Al2B2P3Sb (space group R3m, rhombohedral) by r2SCAN => effective mass of electrons 0.36 m_0
Ba2PdGa2 (space group C2/m, monoclinic), (010)-oriented surface, d_slab = 8.6 Å by TM => near-Fermi-level density of states (DOS, window half-width ≈ 0.2 eV) 0.864 states/eV per atom
TiHfNbC3 (space group I4mm, tetragonal) by PET-OMAD-S (machine-learned potential) (remark: without LO-TO splitting) => top zone-centre optical mode 697 1/cm
NbV4Pt5 (space group P4/mmm), Au substituting for Pt (site 3 of 3), 20% Au by WC => near-Fermi-level density of states (DOS, window half-width ≈ 0.4 eV) 0.913 states/eV per atom
CaNi2Al2 (space group Fmmm, orthorhombic) by MACE-MPA-0 (machine-learned potential) => average volume per atom 16.8 Å3/atom
Y3Sc2InN6 (space group C2, monoclinic), Sr dopant on an Y site (SrY) (site 1 of 3), 1/9 substitution by r2SCAN => cell parameter a 5.864 Å, b-axis length 10.08 Å, c-axis length 5.821 Å, average distance from the impurity site to the 6 nearest atoms 2.501 Å, change in average atomic volume 1.325 %
Fe4ZnGaC2 (space group P-6m2) by PBEsol => near-Fermi-level density of states (DOS, window half-width ≈ 0.4 eV) 0.753 states/eV per atom, spin polarization near the Fermi level -49.88 %, highest spin moment of any atom 1.333 Bohr magnetons
ordered YGa0.2Al0.8 (space group P4/mmm, tetragonal), (110)-oriented surface, d_slab = 5.0 Å by r2SCAN+SOC => near-Fermi-level density of states (DOS, window half-width ≈ 0.2 eV) 0.733 states/eV per atom
PdCo2NiGe2 (space group P3m1, trigonal), Fe dopant on a Ni site (FeNi), 1/6 substitution by HSE06 (remark: doubtful) => total magnetic moment per cell 21.27 Bohr magnetons
Ca6AgGa5 (space group Cmmm, orthorhombic), (010)-oriented surface, d_slab = 23.0 Å by LDA => work function φ 3.37 eV
YCuPb (space group P6_3mc, hexagonal), (10-10)-oriented surface, d_slab = 3.9 Å by r2SCAN+rVV10 => work function φ 4.10 eV
Pt2Ni (space group I4_1/amd, tetragonal), (001)-oriented surface, d_slab = 5.7 Å by vdW-DF-C09 => total magnetic moment per atom 0.55 Bohr magnetons per atom